Calculated properties

Calculations on the recoil ejection of F from the surface of Si(100)-(2×1), with one Cl on each dimer atom, then modified (Cl replaced by F: 6.8 per nm²) (kick along the outward normal to the F atom, which has 1 F-Si bond to the surface and is outermost, 1.18 nm² cell at 0 K) with PBEsol on r2SCAN geometries (remark: the same calculation in r2SCAN missed its lab check on differences between elements' cohesive energies) yield a frozen-geometry removal energy E_rem of neutral F of 6.09 eV.